Pd1 Sc2 Si3 (Pmmn) | r²SCAN, with a core hole | average Pd 3d5/2 core-electron binding energy (CEBE) in the core-hole approach 337.52 eV | site-to-site spread in Pd 3d5/2 binding energy (max − min) 0.00 eV